## reaction Si$_2$Cl$_6$* → SiCl$_2$SiCl$_3$* + Cl* on Ni-terminated δ-Ni$_2$Si(100) (axes b < a < c) precovered with 3.8 CO per nm², 1.05 nm² cell
harmonic transition-state theory on RPBE//rev-vdW-DF2 results
remark: the layer rearranges into a higher form than its reference, and a lower one may exist; DFT didn't follow the whole path; may be too fast, as any rise to the separated fragments isn't counted; the reactant is unbound in this method, so this means little
log10(k$_f$/s⁻¹) at 200 °C: -1.3
log10(k$_f$/s⁻¹) at 300 °C: 0.9
log10(k$_f$/s⁻¹) at 400 °C: 2.5

## corundum (aluminum(III) oxide), tantalum interstitial defect, charge +2, spin 1/2, about Ci symmetry, nucleus: Ta with 6 O at 2.08 to 2.11 Å and 2 Al at 2.33 Å, part of the defect and with the most spin
HSE results
remark: transition-metal guests' couplings missed their lab check; this charge is never the stable one; much of the isotropic part may be the PAW potential's error; the PAW potential made test molecules' isotropic parts too large; the orbital term is left out, and may be large; the isotropic part lacks core polarization; in a test radical the isotropic part was over 25% off the all-electron value
isotropic hyperfine coupling constant of ¹⁸¹Ta: -524 MHz

## O vacancy near the interface of orthorhombic Hf$_{0.5}$Zr$_{0.5}$O$_2$(100) on amorphous SiO$_2$, 0.7 Å into the orthorhombic Hf0.5Zr0.5O2 from interface 1, at a site bonded to 1 Hf + 1 Zr
r²SCAN results
remark: one site in one model; a lower state of another sort isn't counted; the same calculation in HSE06 missed its lab check
(+2/+1) charge transition level above the VBM of orthorhombic Hf$_{0.5}$Zr$_{0.5}$O$_2$: 3.58 eV

## rutile tin(IV) oxide, indium-on-tin substitution paired with a hydrogen interstitial defect, charge +1, spin 1/2, about C1 symmetry, nucleus: Sn with 6 O at 2.01 to 2.18 Å, 2.18 Å from the atom with the most spin
DD-PBE0 on HSE06 geometries results
remark: the isotropic part lacks core polarization
isotropic ¹¹⁹Sn hyperfine coupling constant A$_{iso}$: 107 MHz
axial component b of the tin-119 hyperfine tensor (A∥ = A$_{iso}$ + 2b): 5.54 MHz

## diffusion of the interstitial O along the coincidence interface of RuAl(110) with Si-terminated 3C-SiC(111), matched at 13:20 surface cells, rotated by 16.1°, SiC strained by 0.8% and -1.3%
r²SCAN results
remark: this method missed its lab check; an idealized interface
point-defect segregation energy from bulk RuAl (negative if exothermic): -2.63 eV

## the reaction Ir(CH2CCH2)(CO)3* → Ir(CO)3* + CH2CCH2* on Ir(111) precovered with 6.2 CH3C per nm², 1.61 nm² cell
RPBE//rev-vdW-DF2 results
remark: the clean surface's cell may differ in width
change in transition-state energy from the clean surface, with both energies relative to the gas: 3.06 eV

## amorphous indium zinc oxide with an atomic In:Zn ratio of 5:1, O atom (bonded to 3 In at 2.00 to 2.12 Å), defect-free, quenched sample 5
r2SCAN with semicore states results
remark: such values missed their lab check; a learned potential made the glass
¹⁷O C_Q: 5.32 MHz

## α-cristobalite SiO$_2$(101) with 4.9 NH$_2$ per nm², etch step (*O)3Si(NH2) + HCl(g) → (*O)3SiCl + NH3(g) (HCl replacing NH2), 1.63 nm² cell
HSE06-D3(BJ)//r2SCAN+rVV10 results
remark: not checked against measurements; the surface is metastable, as it has a lower form
relative energy of the separated products (separated reactants = 0): -0.26 eV
net energy change from separated reactants to separated products at the best site located: -0.34 eV
reaction energy ΔE$_r$ (free reactants to adsorbed products, desorption excluded): -0.59 eV
energy required to desorb the volatile reaction product: 0.33 eV

## amorphous SiO2 on amorphous InGaZnO4 (model 2), O atom (bonded to 1 Ga at 1.93 Å, 1 Zn at 2.07 Å and 2 In at 2.14 to 2.31 Å; 3.2 Å from the defect's centre; 3.2 Å into the amorphous InGaZnO4 from the interface) at an O vacancy with added Cl (charge +1; 6.4 Å into the amorphous InGaZnO4 from the interface) in a stack
HSE results
remark: one small model of the interface; includes a wider rearrangement of the stack
IAO partial charge on O in the ground state: -0.91 e

## surface-fluorinated monoclinic HfO$_2$($\bar{1}$11) (F coverage: 18.3 atoms/nm²), ligand transfer F* + TiCl4 → Cl* + TiFCl3, which hands Cl to a top Hf atom (originally bonded to 5 F and 3 O), 1.31 nm² cell
HSE06-D3(BJ)//r2SCAN+rVV10 results
remark: not checked against measurements; the ligand ends on another atom; the starting site has a lower form; the surface is metastable, as it has a lower form
energy of the separated products relative to the most strongly bound state found: 1.37 eV

## BH$_2$ adsorbed on Mo(321) with an B precoverage of 16.2 nm⁻², 1.11 nm² cell
rev-vdW-DF2 results
remark: this method missed its lab check on clean surfaces; the search may have missed a lower arrangement of the layer
formation energy relative to BH$_3$(g) and H$_2$(g): -2.20 eV
adsorption energy penalty vs. the clean surface (positive = weaker binding): 0.55 eV

## dimerized (100) surface of Si$_{0.5}$Ge$_{0.5}$ with (2×1) periodicity and one chlorine atom adsorbed on each dimer atom, surface Cl atom (bonded to Zn of the adsorbate; 0.8 Å below the adsorbate-free surface's top heavy atom) beside reacted ZnEt2 (split into C2H5ClZn (with Cl from the slab, on Cl) and C2H5 (on Ge)), coverage 0.82 per nm²
r2SCAN on r2SCAN+rVV10 geometries results
remark: one random arrangement of the alloy; other products may be lower
Bader charge on Cl in the ground state: -0.65 e
net Bader charge of the core-ionized chlorine atom, core-hole charge included: 0.00 e